Computed values

We ran DFT-PBEsol on BaPbZr2O6 (I4mm) (+1.6% biaxial strain in the (001) plane, other dimensions held) and found that its E(ε) − E(0) is 7.187 meV/atom and its average in-plane stress (σ_xx + σ_yy)/2 (tensile > 0) is 5.217 GPa. We ran DFT-PBE on CdZnSeTe (R3m) (+2.4% biaxial strain in the (10-10) plane, other dimensions held) and found that its E(ε) − E(0) is 9.951 meV/atom and its average in-plane stress (σ_xx + σ_yy)/2 (tensile > 0) is 2.121 GPa. We ran DFT-PBEsol on PbSnBa2O6 (Fm-3m, cubic) (-1.6% equibiaxial strain in (110)) and found that its E(ε) − E(0) is 6.833 meV/atom and its average in-plane stress (σ_xx + σ_yy)/2 (tensile > 0) is -4.588 GPa. When h-boron nitride (P6_3/mmc, hexagonal) (+2% [0001] uniaxial strain) is calculated with r2SCAN+rVV10, the E(ε) − E(0) is -0.084 meV/atom and the stress along the uniaxial loading direction (positive for tension) is 0.700 GPa. When perovskite calcium hafnium oxide (+0.5% equibiaxial strain in (100)) is calculated with DFT-PBE (remark: doubtful: it includes the strain energy of another functional's geometry), the E(ε) − E(0) is -4.259 meV/atom. We ran MACE-MPA-0 (machine-learned potential) on MoSi7C8 (R3m, rhombohedral) (uniaxial strain ∥ [0001]: +1%, transverse dimensions constant) and found that its E(ε) − E(0) is 1.511 meV/atom and its stress along the uniaxial loading direction (positive for tension) is 4.455 GPa. We ran DFT-PBE on niobium monophosphide (I4_1md, tetragonal) (+2% equibiaxial strain in (001)) and found that its E(ε) − E(0) is 13.79 meV/atom and its average in-plane stress (σ_xx + σ_yy)/2 (tensile > 0) is 7.016 GPa. When Sn4Se3S (Pm-3m, cubic) (+1.2% equibiaxial strain in (111)) is calculated with DFT-PBE (remark: doubtful), the E(ε) − E(0) is 1.838 meV/atom.